AgPPtS2 (#36) was studied in HSE06 hybrid DFT, where its computed least direct gap equals 1.39 eV, its computed band gap with spin-orbit coupling equals 1.00 eV, its density equals 7.24 g/cm³ and its energy above competing phases equals 49 meV/atom.